Computed values

- rutile SnO2 (P42/mnm), Ga_Sn–F_O, charge +1, spin 1/2, about Cs symmetry, nucleus: Sn with 6 O at 2.05 to 2.10 Å, 4.71 Å from the atom with the most spin, mean of 2 alike: DD-PBE0 on HSE06 geometries (remark: the isotropic part lacks core polarization) ¹¹⁹Sn isotropic hyperfine parameter 19.5 MHz, ¹¹⁹Sn dipolar hyperfine coupling T (A∥ = a_iso + 2T) -1.28 MHz